First-principles data

SevenNet-l3i5 (machine-learned potential) gives the (111) surface of YbTl3 (space group Pm-3m) (10.9 Å film) an E_surf of 0.28 J/m2.
DFT-HSE06 predicts that a (11-20)-oriented surface of Sc2TeS (space group P6_3/mmc) (7.6 Å film) (remark: doubtful: it includes the strain energy of another functional's geometry) has an E_surf of 0.91 J/m2.
DFT-PBEsol gives a (110)-oriented surface of Au5AgZn4 (space group P4/mmm) (4.3 Å film) an E_surf of 0.97 J/m2.
DFT-PBEsol predicts that a (100)-oriented surface of HfCo4As2 (space group P4_2/mnm) (3.5 Å film) has an E_surf of 2.13 J/m2.